rev-vdW-DF2 run on hydroxylated cubic bixbyite Y2O3(111) at a bridging OH coverage of 3.1 per nm², band of the antisymmetric C-H stretch of CH3 bonded to Si (6 modes per cell) at the reacting site after the step O-H* + SiMe3(NMe2) → O-SiMe3* + HNMe2, 1.9 nm² per periodic cell (remark: the product may have lower forms) finished: mean bond distance of the stretching bonds = 1.105 angstrom
r²SCAN+rVV10 run on tetragonal Hf0.5Zr0.5O2 in P42/nmc with Sr at 3.12% of the cation sites, compensating O vacancies at 1.56% and non-compensating O vacancies at 1.56% of the O sites, zero pressure, one Zr16Hf15SrO62 SQS (remark: the tetragonal cell is distorted, and is tetragonal only on average) finished: average transverse effective charge Z*T of Sr = 2.60 e, average transverse effective charge Z*T of Hf = 5.30 e, average transverse effective charge Z*T of Zr = 5.23 e, average transverse effective charge Z*T of O = -2.67 e
r²SCAN ΔSCF on r²SCAN+rVV10 geometries run on bare Al(111), surface Al atom (bonded to 9 Al, and to F of the adsorbate; 0.2 Å above the adsorbate-free surface's top heavy atom) beside intact adsorbed WF6, coverage 0.91 per nm² (remark: its lab check passed, but had no case like this; partly dissociated, with a bond stretched by over 18%; at best metastable, as a reacted form is lower) finished: binding energy of the Al 2p3/2 photoemission line (zero at the Fermi level, calibrated using one measured line) = 73.17 eV, Al 2p3/2 binding energy shift relative to the substrate peak = 0.52 eV, Al 2p3/2 initial-state shift vs. the substrate line = 0.38 eV, relaxation contribution to the Al 2p3/2 chemical shift with respect to the substrate peak = 0.14 eV
r²SCAN-D4/SMD//B3LYP-D4 run on Ge(OGeH3)2(GeH3)-GeH3 + HF2⁻ in water, Ge-Ge bond cleavage (cluster model of native-oxide-capped germanium), direct mechanism with no adduct intermediate, 3 additional explicit waters, etchant concentration 1 mol/L (remark: this method missed its lab check; the change with temperature is unreliable; ωB97M-V's barriers for Ge and SiGe are far above those from measured etch rates) finished: log10 k (Eyring, per bond, k in s⁻¹, 80 °C, 1 M etchant) = -5.2
a mean-field microkinetic model on optB88-vdW//rev-vdW-DF2 (worse than guessing on published processes) run on AB-type thermal ALD of MoSi2 on silicon-terminated hexagonal MoSi2(10-11) (A = MoBr4, B = SiH3Cl), doses: 10 Pa for 2 s then 100 Pa for 10 s, with 5 s purges (remark: this model missed its lab check; growth from the precursor alone may be false; some by-products' volatility is assumed; saturation is unsure, as dense layers rebuild the surface; no growth of MoSi2, with solid MoBr2 favoured; that may be false, as this functional puts deposition too far uphill; not yet steady) finished: net Mo deposition per ALD cycle at 100 °C = 0.011 atoms/nm², net Si deposition per ALD cycle at 100 °C = 0.00 atoms/nm²
r2SCAN run on interstitial B at the coincidence interface of Si-terminated CoSi2(111) with β-Si3N4(0001), most stable interstitial site that displaces no host atom, one solute atom per 0.49 nm², matched at 4:1 surface cells, rotated by 0°, Si3N4 strained by -1.2% and -1.2% (remark: not checked against measurements; an idealized interface, with no sites tried inside the Si3N4; it's nearly two separate defects in one place; depends on the coverage, as the cell is narrow) finished: segregation energy from its most stable form, which pushes one Co off its site into an interstice, in bulk CoSi2 (negative if bound) = 0.29 eV
HSE06 on r²SCAN+rVV10 geometries run on wurtzite AlN with Mg on 25% of the cation sites and Zr on 25% of the cation sites, with the dopants filling whole columns along c, stress-free, Al24Mg12Zr12N48 cell, uniform polarization reversal through the layered hexagonal structure finished: computed band gap Eg (at the transition state) = 2.67 eV
RPBE//rev-vdW-DF2 run on scission of surface-bound CHCCHCO into surface-bound CHCCH and CO on the Al/Ru termination of RuAl(110) (remark: not checked against measurements) finished: ΔEr (each adsorbed species calculated separately) = -0.50 eV
harmonic transition-state theory on r²SCAN+rVV10//rev-vdW-DF2 run on CH3OH* → CH2OH* + H* on Cp-precovered Ru(10-15) (1.8 Cp/nm²), slab cell with a surface area of 1.69 nm² (remark: the same calculation in rev-vdW-DF2 missed its lab check on clean surfaces' barriers; the barrier may be too high, as the path starts above the reactants' lowest state; any barrier to entering the layer is left out) finished: base-10 logarithm of the reaction probability per incident gas molecule at 300 °C, if not blocked by the layer = -0.7
LAK on r²SCAN geometries run on antimony-doped rutile GeO2 (P42/mnm), 2.08% Ge-site substitution, 7.5×10²⁰ cm⁻³, periodic dopants in charge state q = 0, undoped lattice parameters from r2SCAN, w/o SOC (remark: the same calculation in HSE06 missed its lab check) finished: computed bandgap shift of the undoped host with the same number of added electrons and a uniform compensating background = 0.003 eV, shift of the absorption edge to higher energy in the dopant-free host with the same number of extra electrons in jellium = 1.027 eV, electron effective mass from the plasma frequency (undoped host in jellium, same n) = 0.415 mₑ, bare plasma frequency ωp of the dopant-free host with equally many electrons in jellium = 1.57 eV
r2SCAN run on Ge, (O_i–F_i) defect complex, at the measured lattice, charge -1, Cs symmetry, atom: the defect's O, with 2 Ge as neighbours (remark: the cell may be too small) finished: highest single-atom vibrational wavenumber with all other atoms frozen = 780 cm⁻¹, Einstein wavenumber along the intermediate principal axis (all other atoms fixed) = 416 cm⁻¹, Einstein-oscillator wavenumber ν̃_E for one atom vibrating along its axis of smallest force constant in an otherwise rigid lattice = 122 cm⁻¹
PBEsol ΔSCF on r²SCAN geometries run on C [Fd-3m], Mg on C's site next to S on C's site, charge 0, atom: Mg with 9 C at 1.80 to 2.29 Å and 1 S at 2.15 Å, part of the defect (remark: such values missed their lab check, which had only other elements; one k-point can split like atoms by about 0.3 eV; the frozen core may make Mg's shifts 10 to 20% too large) finished: Mg 2p binding energy minus that of magnesium substituting for carbon in charge state -2 = 3.52 eV
rev-vdW-DF2//r²SCAN+rVV10 run on CuCl in its bulk form [F-43m], etch reaction CuCl(s) + H2(g) → CuH(g) + HCl(g) (remark: only r2SCAN+rVV10 has a lab check's verdict) finished: ΔE_rxn per atom removed (overall reaction) = 3.11 eV
r²SCAN+rVV10 run on pristine Re(0001) surface, reaction WF6 → WF5* + F* (dissociative adsorption), in-plane supercell area 1.05 nm² (remark: the saddle covers only a later part of the step) finished: d(W–F) at the TS (bond cleaved) = 2.49 angstrom, lower-bound estimate of the transition structure's imaginary frequency = 91 cm⁻¹
r2SCAN run on amorphous indium zinc oxide with an atomic In:Zn ratio of 1:5, O atom (bonded to 4 Zn; 2.97 Å from the defect) at an O vacancy (charge 0; the missing O was bonded to 4 Zn; nearest metals Zn at 1.7 Å, Zn at 1.7 Å, Zn at 1.8 Å, Zn at 2.4 Å and Zn at 3.2 Å) (remark: not checked against measurements; a learned potential made the glass; with the core hole its sign may differ) finished: initial-state O 1s binding energy relative to the average for oxygen in the defect-free film = 0.23 eV, initial-state oxygen 1s core-electron binding energy minus that of the same atom without the defect = 0.07 eV
PBEsol on r²SCAN geometries run on Al3Ru2 [I4/mmm, #139], Ga diffusion via vacancies, substituting for Ru, as a complex with a vacant Ru site (remark: not checked against measurements; an upper bound; activation energies built on it missed their lab check) finished: activation energy for migration within the (001) plane = 3.34 eV, Em (3D), upper bound = 6.39 eV, maximum saddle-point energy of the dopant-moving jumps, with the lowest dopant–vacancy pair as zero = 2.30 eV